Compound & System & Theory & Remark & Vertical IP [eV] & Adiabatic IE [eV] \\
\hline
gaseous SiH3(StBu) & name: (tert-butanethiolato)silane & ωB97M-V//ωB97X-D3(BJ) & not checked against measurements & 8.91 & 8.63 \\